{"compound": "ScSbTe", "space_group": "P4/nmm", "method": "DFT-HSE06", "atomic volume [A^3/atom]": 25.1}
{"compound": "K2SiS3", "space_group": "C2/m", "method": "PET-MAD-S 1.6 (machine-learned potential)", "atomic volume [A^3/atom]": 27.2}
{"compound": "LuSbO4", "space_group": "P2/c", "method": "DFT-PBEsol", "atomic volume [A^3/atom]": 12.3}
{"compound": "intermetallic PdNi2AuIn2", "space_group": "Cmmm", "method": "DFT-PBEsol", "atomic volume [A^3/atom]": 17.4}
{"compound": "VGeO4", "space_group": "I4_1md", "method": "DFT-r2SCAN", "atomic volume [A^3/atom]": 9.5}
{"compound": "Cs2Hg2Br2I3Cl", "space_group": "Pm", "system": "+0.8% uniaxial strain along [001]", "method": "DFT-HSE06", "remark": "doubtful: it relaxed to a cell whose proportions differ from the given one's by over 8%", "atomic volume [A^3/atom]": 49.0}
{"compound": "SnTeS4", "space_group": "P-1", "system": "-0.5% equibiaxial strain in (100)", "method": "r2SCAN+D3(BJ)", "atomic volume [A^3/atom]": 23.8}
{"compound": "Ca6SO2Br6", "space_group": "P-31m", "method": "r2SCAN+D3(BJ)", "atomic volume [A^3/atom]": 24.7}
{"compound": "Cu2ZnGeSe3Te", "space_group": "Cm", "method": "SevenNet-l3i5 (machine-learned potential)", "atomic volume [A^3/atom]": 23.8}
{"compound": "ordered Sr0.5Ca0.5F2", "space_group": "P4/mmm", "system": "-1% equibiaxial strain in (001)", "method": "DFT-PBEsol", "atomic volume [A^3/atom]": 14.4}
{"compound": "intermetallic Pt2In3", "space_group": "P-3m1", "system": "[0001] axis strained uniaxially by -4.5%", "method": "DFT-r2SCAN", "atomic volume [A^3/atom]": 19.9}
{"compound": "AlGa2NAs2", "space_group": "Imm2", "method": "DFT-PBEsol", "atomic volume [A^3/atom]": 18.0}